- Si₂H₆ on the fluorinated rutile TiO₂(110) surface carrying 5.2 terminal and 5.2 bridging F atoms per nm², associative (non-dissociative) adsorption at 0.87 nm⁻²: r2SCAN+rVV10 (remark: the surface is metastable, as it has a lower form; at best metastable, as a reacted form is lower in r2SCAN+rVV10) shortest nonbonded distance from Si of the adsorbed species to F of the substrate surface 3.12 Å, largest Si-Si bond length change upon adsorption 0.004 Å, largest change in d(Si–H) from the free to the adsorbed molecule 0.002 Å